{"compound": "orthorhombic HfZrMo2Si2", "space_group": "Pmc2_1, no. 26", "system": "under biaxial strain of -0.8% in the (001) plane", "method": "r2SCAN", "average DOS within approximately ±0.4 eV of the Fermi level [states/eV per atom]": 0.417, "total energy per atom referenced to zero strain [meV/atom]": 2.386, "mean in-plane stress (negative in compression) [GPa]": -2.779}
{"compound": "tetragonal Mn2HgTe3", "space_group": "I-4m2, no. 119", "system": "ferromagnetic configuration", "method": "PBEsol", "remark": "doubtful", "average DOS within approximately ±0.4 eV of the Fermi level [states/eV per atom]": 0.335, "spin polarization around the Fermi energy [%]": -26.67}